Calculated properties

Crystal & System & Functional & Remark & a$_{iso}$(⁶⁷Zn) [MHz] & Zn-67 anisotropic HFCC A$_{dip}$ (A∥ = A$_{iso}$ + 2A_dip) [MHz] \\
\hline
beta-Ga$_2$O$_3$ & Si-on-Ga substitution paired with a Zn-on-Ga substitution, charge +1, spin 1/2, on the Ga site with 4 O at a mean 1.84 Å and the Ga site with 4 O at a mean 1.84 Å, about C1 symmetry, nucleus: Zn with 4 O at 1.88 to 2.02 Å, part of the defect, 2.02 Å from the atom with the most spin & HSE06 & the isotropic part lacks core polarization & -12.0 & -1.13 \\